| Crystal | Symmetry | System | Method | Remark | Reciprocal of the direction-averaged inverse hole effective mass [m_e] |
|---|---|---|---|---|---|
| ordered Zr0.75Ti0.25O2 | P-43m, No. 215 | biaxially strained by +2.4% in the (001) plane | DFT-PBEsol | doubtful: two programs disagree under PBEsol | 1.841 |